Task: estimate the DFT (r2SCAN) result for Cu2In2STeSe2 [C2].
Answer: average nearest-neighbor distance around Se (CN = 4) 2.538 Å and average nearest-neighbor distance around Te (CN = 4) 2.685 Å

Task: estimate the hybrid DFT (HSE06) result for CdHgZn<sub>2</sub>Se<sub>4</sub> [Cm, no. 8].
Answer: average nearest-neighbor distance around Se (CN = 4) 2.571 Å

Q: What does DFT (r2SCAN) give for MgCu<sub>2</sub>SiS<sub>2</sub>Se<sub>2</sub> [C2, no. 5]?
A: The average nearest-neighbor distance around Se (CN = 4) is 2.435 Å.

Task: estimate the hybrid DFT (HSE06) result for Ag<sub>2</sub>CdGeS<sub>2</sub>TeSe [P1, no. 1].
Answer: average nearest-neighbor distance around Se (CN = 4) 2.611 Å

Task: estimate the DFT (r2SCAN) result for monoclinic Cu2SSeSnTe [P21, No. 4].
Answer: average nearest-neighbor distance around Se (CN = 4) 2.463 Å and average nearest-neighbor distance around Te (CN = 4) 2.621 Å

Q: What does DFT (r2SCAN) give for monoclinic Cu2HgS2SeSnTe [Cm, No. 8]?
A: The average nearest-neighbor distance around Se (CN = 4) is 2.531 Å and the average nearest-neighbor distance around S (CN = 4) is 2.437 Å.

Q: What does hybrid DFT (HSE06) give for LiAgIn2SeS3 [P1]?
A: The average nearest-neighbor distance around Se (CN = 4) is 2.604 Å.

Q: What does hybrid DFT (HSE06) give for Cd<sub>3</sub>Ga<sub>3</sub>Sb<sub>3</sub>Se<sub>2</sub>S [Cm, no. 8]?
A: The average nearest-neighbor distance around Se (CN = 4) is 2.640 Å and the average nearest-neighbor distance around S (CN = 4) is 2.541 Å.